DFT results

- CdMnS<sub>2</sub> (space group Cm), [100] axis strained uniaxially by +2.4%: PBE0 calculated band gap 3.25 eV; vs measured: unstrained Mn0.5Cd0.5S (alloy): optical gap 2.24 eV (powder, direct-gap plot, (αhν)^2, diffuse reflectance Tauc plot)
- Sr<sub>3</sub>ZrHf<sub>2</sub>O<sub>9</sub> (space group P4/mmm): PBE0@PBE calculated band gap 6.11 eV
- CdPbSSe (space group R3m): GGA-PBE density 7.090 g/cm³, mean distance to the nearest neighbour 2.869 Å, lattice constant a 4.148 Å, lattice constant c 20.31 Å, mean distance from the Cd site to its 6 nearest neighbours 2.839 Å
- B20 ruthenium monosilicide: GGA-PBE lowest optical phonon at the zone centre (negative if imaginary) 158.0 cm⁻¹
- CuBiBr4 (space group R-3m): GGA-PBE energy of formation -0.43 eV/atom
- KNaAl<sub>2</sub>Te<sub>4</sub> (space group I422), [001] axis strained uniaxially by +1.5%: PBE0@PBE calculated band gap 2.84 eV
- MgGeN<sub>2</sub> (magnesium germanium nitride) (space group R3m), -1% (0001) biaxial strain: DFT-LDA (remark: doubtful; without LO-TO splitting) top optical phonon 849 cm-1
- Na<sub>2</sub>HOI (space group Pnma): GGA-PBEsol (remark: without LO-TO splitting) top optical phonon 3665 cm-1
- PdNiGeSi (space group Pmc21): GGA-PBEsol energy of formation -0.50 eV/atom
- PbZn<sub>2</sub>Se<sub>3</sub> (space group Immm): MACE-MPA-0 (machine-learned potential) volume 22.9 Å³/atom
- CdHgZnS3 (space group Cm): GGA-PBE volume 24.2 Å³/atom
- InTaS<sub>2</sub>Se<sub>2</sub> (space group Pm), +0.5% (100) biaxial strain: DFT-LDA (remark: doubtful: the gap is so narrow that the bands may be crossed or inverted) calculated band gap 0.03 eV
- NbMoSe3Te (space group P3m1), +2% biaxial strain in the (0001) plane: r2SCAN+D3(BJ) strain normal to the (0001) plane -0.747 %
- SnPtS2Se2 (space group P3m1): PBE+D3(BJ) calculated smallest direct gap 1.065 eV
- Cd<sub>5</sub>Hg<sub>3</sub>S<sub>7</sub>Se (space group R3m), [0001] axis strained uniaxially by +1.5%: DFT-LDA energy relative to the unstrained cell 1.101 meV/atom, uniaxial stress, positive in tension 0.958 GPa
- PbHfO<sub>3</sub> (lead hafnate) (space group P4mm): rev-vdW-DF2 lowest optical phonon at the zone centre (negative if imaginary) -50.07 cm⁻¹